crystal  space group  functional  ε2^inter(3 eV)  ε2^inter(5 eV)
CoPt₃  Cmmm  r2SCAN meta-GGA  12  5.8
Y₂NiPt  Pmc2₁  r2SCAN meta-GGA  11  7.1